{"compound": "a-In–Ga–Zn–O with cation ratio In:Ga:Zn = 1:2:1", "system": "O atom (bonded to 2 In, 1 Ga and 1 Zn; 2.98 Å from the defect) at interstitial H (charge -1; as a hydroxyl; nearest metals In at 2.6 Å, In at 2.6 Å, Ga at 2.7 Å, Ga at 2.8 Å and Ga at 3.0 Å)", "method": "r2SCAN meta-GGA", "remark": "not checked against measurements; a learned potential made the glass; metals trap two of the electrons, and in HSE06 such forms are almost never as stable as charge +1; includes a lasting rearrangement of the glass; without the cell's charged background, about 0.2 eV higher per unit of positive charge; with the core hole its sign may differ", "initial-state oxygen 1s core-electron binding energy minus its mean value in the film without defects [eV]": 0.02, "defect-induced initial-state shift in the O 1s binding energy of the same atom [eV]": 0.21}
{"compound": "otherwise H-covered Si(110)", "system": "band of the umbrella of CH3 bonded to Si (one mode per cell) at the reacting site after the step SiH3CH3(g) → SiH2CH3* + H* (at two bonded surface atoms (bare Ge and bare Ge)), 1.3 nm² cell", "method": "r2SCAN+rVV10", "remark": "the product may have lower forms", "harmonic frequency [1/cm]": 1266, "harmonic frequency with H replaced by D [1/cm]": 994}